Calculated properties

Q: What does r2SCAN+rVV10 give for Ba4Pt2Br (R-3m)?
A: The bare Drude plasma energy is 2.38 eV, the smallest principal Drude plasma energy ħω_p is 1.11 eV, the energy of the lowest plasmon mode is 5.24 eV, the −Re(ε)/Im(ε) at a wavelength of 633 nm is 0.23, the solar absorptance at zero transmittance is 62 % and the visible light transmittance of a 10 nm film is 74 %.

Q: What does r2SCAN meta-GGA give for ZrSi2 (Pnma)?
A: The bare Drude plasma energy is 2.43 eV, the smallest principal Drude plasma energy ħω_p is 2.20 eV, the energy of the lowest plasmon mode is 18.08 eV, the solar absorptance at zero transmittance is 45 %, the visible light transmittance of a 10 nm film is 19 % and the width of the hyperbolic region is 0.00 eV.

Task: estimate the r2SCAN meta-GGA result for NiAs-type CuSn (P63/mmc).
Answer: bare Drude plasma energy 8.26 eV, smallest principal Drude plasma energy ħω_p 7.66 eV, energy of the lowest plasmon mode 14.49 eV, −Re(ε)/Im(ε) at a wavelength of 633 nm 1.0, solar absorptance at zero transmittance 21 % and visible light transmittance of a 10 nm film 15 %

Q: What does r2SCAN meta-GGA give for ThZn2 (P6/mmm)?
A: The bare Drude plasma energy is 4.70 eV, the smallest principal Drude plasma energy ħω_p is 4.38 eV, the energy of the lowest plasmon mode is 13.59 eV, the −Re(ε)/Im(ε) at a wavelength of 633 nm is 0.39, the solar absorptance at zero transmittance is 35 % and the visible light transmittance of a 10 nm film is 18 %.